crystal; case; functional; remark; shortest N–H distance between the molecule and the surface (N in the molecule, H in the surface) [Å]; sum of the Bader net atomic charges over the adsorbed molecule [e]
a-SiO2 slab with 4.1 surface OH per nm²; trimethylamine adsorbed, cell footprint 1.45 nm²; r2SCAN+rVV10; "one patch of a glass that a learned potential made; the slab has a lower form"; 1.41; 0.15